DFT results

Mg$_{2}$(Se$_{2}$O$_{5}$)(SeO$_{3}$) (P-1); r²SCAN; shortest Se–O distance 1.64 Å; shortest Mg–O distance 2.04 Å
Sr4Cu2WMoO12 (P4/m); r²SCAN; shortest Mo–O distance 1.91 Å; shortest W–O distance 1.91 Å; shortest Cu–O distance 1.96 Å; shortest Sr–O distance 2.63 Å